1. Ta2N (space group P-31m), Ge on N's site, the lowest of the inequivalent sites: RPBE on r2SCAN geometries (remark: not checked against measurements) Ge impurity formation energy, referenced to bulk Ge and N2 5.47 eV
2. TaB2 (tantalum diboride) (space group P6/mmm), substitutional antimony on the tantalum site (Sb_Ta): RPBE on r2SCAN geometries (remark: not checked against measurements) Sb impurity formation energy, referenced to bulk Sb and bulk Ta 7.05 eV
3. one excess Y atom in hydrogenated a-Si with 10% H, for q = 0, averaged over cells with only the lowest-energy site of each counted: HSE06 on r2SCAN geometries (remark: not checked against measurements; a learned potential made the glass; charge or spin leaves the guest in some cells; an electronic state is unsure; the glass settled further in some cells) solution energy relative to a free Y atom -4.97 eV
4. an extra In atom in densified amorphous SiO2, charge +2, Fermi level at mid-gap, mean over cells' lowest sites: DD-PBE0 on r2SCAN geometries (remark: not checked against measurements; the glass is a bond-switching model) solution energy relative to a free In atom 0.37 eV
5. ZrC (space group Fm-3m), Sb on Zr's site: RPBE on r2SCAN geometries (remark: not checked against measurements) Sb impurity formation energy, referenced to bulk Sb and bulk Zr 6.43 eV
6. V (space group Im-3m), interstitial F, most stable site, F next to 6 V, F taken from HF with release of H2: RPBE on rescaled r2SCAN geometries (remark: not checked against measurements; run without spin, though r2SCAN would give the crystal moments) heat of solution without zero-point correction 1.10 eV, heat of solution with the ZPE correction calculated in r2SCAN 1.06 eV
7. IrSi (iridium monosilicide) (space group Pnma), interstitial niobium atom (Nb_i): PBEsol on r2SCAN geometries (remark: not checked against measurements; it pushes an atom of Ir off its site) solution energy of Nb relative to bulk Nb 2.42 eV
8. NbSi2 (niobium disilicide) (space group P6222), substitutional iridium on the silicon site (Ir_Si), rich limits from the elemental reference phases or the onset of spontaneous vacancy formation, neglecting secondary compound phases: PBEsol on r2SCAN geometries (remark: not checked against measurements) solution energy of Ir under Nb-rich conditions, relative to bulk Ir 0.55 eV, solution energy of Ir under Si-rich conditions, relative to bulk Ir 1.53 eV
9. NbAl3 (niobium trialuminide) (space group I4/mmm), substitutional scandium on the niobium site (Sc_Nb), rich limits from the elemental reference phases or the onset of spontaneous vacancy formation, neglecting secondary compound phases: RPBE on r2SCAN geometries (remark: not checked against measurements) solution energy of Sc under Nb-rich conditions, relative to bulk Sc 0.54 eV, solution energy of Sc under Al-rich conditions, relative to bulk Sc -1.13 eV
10. interstitially incorporated Hf in amorphous Ru50Zr50, relaxation started from the biggest holes in the network, averaged over sites: r²SCAN (remark: not checked against measurements; a learned potential made the glass) solution energy referenced to bulk Hf -0.18 eV
11. W (space group Pm-3n), Rh on W's site, the lowest of the inequivalent sites: optB86b-vdW on r2SCAN geometries (remark: not checked against measurements) solution energy of Rh relative to bulk Rh -0.11 eV
12. Ni2Si (dinickel silicide) (space group Pnma), chlorine trapped by the silicon vacancy, Cl coordinated by 9 Ni, vacancy formation energy included, Cl from HCl releasing H2, removed Si referenced to elemental Si: RPBE on rescaled r2SCAN geometries (remark: not checked against measurements) heat of solution without zero-point correction 4.71 eV, heat of solution with the ZPE correction calculated in r2SCAN 4.70 eV
13. extra rhodium atom in a borosilicate glass with four B to 15 Si atoms, charge q = -1, E_F − E_VBM = E_g/2, mean of the per-cell minimum-energy sites: r²SCAN (remark: not checked against measurements; the glass is a bond-switching model) solution energy referenced to bulk Rh 4.94 eV, solution energy relative to a free Rh atom -0.47 eV
14. an extra Au atom in amorphous HfO2, charge +3, Fermi level at mid-gap, mean over cells' lowest sites: HSE06 on r2SCAN geometries (remark: not checked against measurements; a learned potential made the glass; the glass settled further in some cells) solution energy relative to a free Au atom 2.10 eV
15. CuAl2 (copper dialuminide) (space group I4/mcm), substitutional antimony on the aluminum site (Sb_Al), rich limits from the elemental reference phases or the onset of spontaneous vacancy formation, neglecting secondary compound phases: optB86b-vdW on r2SCAN geometries (remark: not checked against measurements) solution energy of Sb under Cu-rich conditions, relative to bulk Sb 0.48 eV, solution energy of Sb under Al-rich conditions, relative to bulk Sb 0.73 eV
16. HfC (hafnium carbide) (space group Fm-3m), substitutional palladium on the carbon site (Pd_C): optB86b-vdW on r2SCAN geometries (remark: not checked against measurements) Pd impurity formation energy, referenced to bulk Pd and diamond 4.02 eV
17. an extra Au atom in amorphous TiN, relaxed from the largest voids, mean over sites: PBEsol on r2SCAN geometries (remark: not checked against measurements; a learned potential made the glass; an estimate, as the glass settled further at some sites; the glass settled further at some sites) solution energy referenced to bulk Au 1.41 eV
18. Nb2N (diniobium nitride) (space group P-31m), substitutional indium on the nitrogen site (In_N), most favorable crystallographically distinct site, rich conditions limited only by the pure elements or spontaneous vacancies, no other intermetallics or compounds included: RPBE on r2SCAN geometries (remark: not checked against measurements) solution energy of In under Nb-rich conditions, relative to bulk In 6.36 eV, solution energy of In under N-rich conditions, relative to bulk In 8.79 eV
19. ZrSi2 (zirconium disilicide) (space group Cmcm), interstitial chlorine atom (Cl_i), ground-state site, Cl source gas: Cl2: PBEsol on rescaled r2SCAN geometries (remark: not checked against measurements) heat of solution without zero-point correction 3.86 eV, heat of solution with the ZPE correction calculated in r2SCAN 3.88 eV
20. non-crystalline MgAl2O4, one H2 molecule, at the minimum-energy site of one simulation cell, centre 2.46 Å from the closest atom of the guest-free glass, closest contact H···O = 2.40 Å: rev-vdW-DF2 on r2SCAN+rVV10 geometries (remark: not checked against measurements; a learned potential made the glass) ΔE_sol (free gas → dissolved state, negative if exothermic) 0.28 eV
21. an extra Ru atom in amorphous WO3, charge +3, Fermi level at mid-gap, mean over cells' lowest sites: r2SCAN+rVV10 on r2SCAN geometries (remark: not checked against measurements; a learned potential made the glass; the glass settled further in some cells) solution energy referenced to bulk Ru -1.33 eV, solution energy relative to a free Ru atom -8.00 eV
22. TaN (tantalum nitride) (space group P-62m), substitutional beryllium on the nitrogen site (Be_N), rich limits from the elemental reference phases or the onset of spontaneous vacancy formation, neglecting secondary compound phases: PBEsol on r2SCAN geometries (remark: not checked against measurements; may not be converged with the cell's size) solution energy of Be under Ta-rich conditions, relative to bulk Be 2.56 eV, solution energy of Be under N-rich conditions, relative to bulk Be 5.24 eV
23. Ti3SiC2 (titanium silicon carbide) (space group P63/mmc), substitutional calcium on the silicon site (Ca_Si): RPBE on r2SCAN geometries (remark: not checked against measurements) Ca impurity formation energy, referenced to bulk Ca and bulk Si 2.84 eV
24. Ti2CN (space group I41/amd), interstitial iridium atom (Ir_i), alloy with an ordered atomic arrangement: RPBE on r2SCAN geometries (remark: not checked against measurements) solution energy of Ir relative to bulk Ir 9.03 eV
25. RhSi (space group Pnma), interstitial Co: optB86b-vdW on r2SCAN geometries (remark: not checked against measurements) solution energy of Co relative to bulk Co 1.50 eV
26. RuSi (space group Pm-3m), Ta on Si's site: optB86b-vdW on r2SCAN geometries (remark: not checked against measurements; may not be converged with the cell's size) Ta impurity formation energy, referenced to bulk Ta and bulk Si 0.86 eV
27. NbN (space group P-6m2), Sn on Nb's site, rich limits set by the pure elements or spontaneous vacancies, ignoring other compounds: RPBE on r2SCAN geometries (remark: not checked against measurements) solution energy of Sn under Nb-rich conditions, relative to bulk Sn 4.90 eV, solution energy of Sn under N-rich conditions, relative to bulk Sn 2.99 eV
28. Ta4N3 (space group I4/mmm), substitutional potassium on the tantalum site (K_Ta), vacancy-ordered rock-salt structure, lowest-energy inequivalent site: RPBE on r2SCAN geometries (remark: not checked against measurements) K impurity formation energy, referenced to bulk K and bulk Ta 3.71 eV
29. amorphous Si40O70 cell representing SiOₓ at x = 1.75, one triplet O2 molecule, min.-energy site, 1 cell, d(center–nearest atom) = 3.26 Å in pristine glass, min. contact d(O···O) = 3.21 Å: r2SCAN on r2SCAN+rVV10 geometries (remark: not checked against measurements; the glass is a bond-switching model; the search can miss sites where the gas takes an electron or reacts) ΔE_sol (free gas → dissolved state, negative if exothermic) -0.11 eV
30. TiAlN2 (space group I41/amd), interstitial boron atom (B_i), minimum-energy position, 3 N and 1 Al around B, α-B (rhombohedral) as the reservoir: r²SCAN (remark: not checked against measurements) heat of solution without zero-point correction 5.82 eV
31. interstitially incorporated Li in amorphous Ru50Zr50, relaxation started from the biggest holes in the network, averaged over sites: RPBE on r2SCAN geometries (remark: not checked against measurements; a learned potential made the glass) solution energy referenced to bulk Li 0.47 eV, saddle-point solution energy of the lowest-barrier hop vs. bulk Li 1.31 eV
32. amorphous TiSi2O6, one triplet O2 molecule, at one cell's lowest site, centred 2.61 Å from the nearest atom of the undisturbed glass, closest contact O to Ti 2.57 Å: r2SCAN+rVV10 (remark: not checked against measurements; a learned potential made the glass; the search can miss sites where the gas takes an electron or reacts) ΔE_sol (free gas → dissolved state, negative if exothermic) -0.26 eV, zero-point energy correction to the solution energy 0.04 eV